Simulation summary

The (11-20) surface of YAuSi in P-6m2 (6.4 Å film) was studied in MS1, where its calculated band gap Eg equals 0.00 eV.

A neutral interstitial carbon atom in Ag16Ca6N in Im-3m, No. 229 (relative to the pure elements, supercell of 46 atoms) was studied in DFT-HSE06 (remark: doubtful: it includes the strain energy of another functional's geometry), where its energy of formation equals 1.29 eV.

A germanium substitutional on iridium in SnIr in P-3m1, No. 164 (1 out of 18) was studied in BEEF-vdW, where its DOS within ~0.4 eV of EF equals 0.454 states/eV per atom.

A neutral sulfur-on-selenium antisite defect (site 2 of 4) in Ge6SSe4Te in P3m1, No. 156 (supercell of 36 atoms) was studied in DFT-HSE06, where its mean outward NN displacement Δr around the defect equals -0.038 Å and its greatest distance moved by any host atom equals 0.076 Å.

Within DFT-PBEsol, the neutral silicon vacancy in AlPdCaSi2 in I-4m2, No. 119 (relative to the pure elements, supercell of 45 atoms) is found to have an energy of formation of 1.11 eV.

Within SOGGA11, a neutral hafnium-on-copper antisite defect (12-fold site) in Cu4Hf3Si2 in P-62m, No. 189 (relative to the pure elements, supercell of 27 atoms) (remark: doubtful: it includes the strain energy of another functional's geometry) is found to have an energy of formation of 2.07 eV.

An arsenic substitutional on tin (site 2 of 4) in Sn7Ru2La3 in P2/m, No. 10 (1 out of 14) was studied in DFT-PBEsol, where its DOS within ~0.4 eV of EF equals 0.629 states/eV per atom.

Within PBEsol+SOC, the (110) surface plane of B2 RhSm (4.8 Å thick film) is found to have a calculated band gap Eg of 0.00 eV.

An indium substitutional on mercury in HgGeF6 in R-3, No. 148 (1 out of 4) was studied in DFT-r2SCAN, where its substitution energy equals -2.43 eV.

Within DFT (LDA), Ni2HfSi2 in I4/mmm, No. 139 is found to have a DOS within ~0.4 eV of EF of 0.539 states/eV per atom.

Within DFT-HSE06, a neutral strontium-on-calcium antisite defect (next to 3 Ca, 1 Sr and 12 Zn) in ordered Sr0.25Ca0.75Zn2 in P3m1, No. 156 (relative to the pure elements, supercell of 36 atoms) (remark: doubtful: it includes the strain energy of another functional's geometry) is found to have an energy of formation of 0.42 eV.

Within DFT-PBEsol, the (11-20) surface of Au2SnBi in P-6m2 (8.9 Å film) is found to have a vacuum work function of 4.43 eV.

The (11-20) surface plane of HgSnCs2Br6 in R-3, No. 148 (12.0 Å thick film) was studied in DFT-HSE06, where its average distance from each atom to its closest neighbor equals 2.912 Å, its slab thickness between the outermost nuclei equals 11.29 Å and its closest atom–atom distance equals 2.568 Å.

A barium substitutional on lanthanum in GaPt3La2Si4 in C222, No. 21 (1 out of 6) was studied in DFT-r2SCAN, where its a equals 6.092 Å, its lattice parameter b equals 6.102 Å, its c equals 10.02 Å, its average distance from the dopant site to its 16 nearest neighbors equals 3.328 Å and its relative change in mean atomic volume equals 1.218 %.

A neutral interstitial oxygen atom in ZnRh2Y3Mg3 in P31m, No. 157 (relative to the pure elements, supercell of 27 atoms) was studied in DFT-r2SCAN, where its energy of formation equals -4.51 eV.

Within DFT-HSE06, Ga7AlN8 in P3m1 is found to have a calculated largest gap near EF of 3.394 eV and a calculated energy gap between occupied and unoccupied states of 3.394 eV.